First-principles data

- scandium trialuminide (space group Pm-3m), L1₂ structure, superimposed hydrostatic pressure of 4 GPa, (111)[11-2] shear, other stresses relaxed, stress and strain relative to the pressurized cell: r2SCAN meta-GGA true shear stress (at 19.8% shear strain) 8.21 GPa, true shear stress (at 21% shear strain) 8.20 GPa, true shear stress (at 22.8% shear strain) 7.88 GPa, true shear stress (at 24.5% shear strain) 7.10 GPa